Task: estimate the r²SCAN result for triclinic tungsten trioxide.
Answer: density 7.19 g/cm^3, E_hull (compound itself excluded from the hull) -49 meV atom⁻¹ and cohesive energy 6.44 eV/atom
When WO3 (P-1) is measured, the density is 7.16 g/cm³ (triclinic) and the cohesive energy is 6.3084 eV per atom (triclinic, 0 K).

Task: estimate the r²SCAN result for Ba3Al5 in P63/mmc (no spin).
Answer: density 3.77 g/cm^3, cohesive energy 3.30 eV/atom and DOS(EF) 0.399 per eV per atom

Task: estimate the r²SCAN result for YCu4Al in Cmmm.
Answer: density 6.80 g/cm^3, E_hull (compound itself excluded from the hull) -9 meV atom⁻¹, cohesive energy 4.21 eV/atom and DOS(EF) 0.46 per eV per atom

Q: What does r²SCAN give for CuAl3P2Se2 in P-4m2?
A: The density is 3.60 g/cm^3, the E_hull (compound itself excluded from the hull) is 6 meV atom⁻¹ and the cohesive energy is 4.06 eV/atom.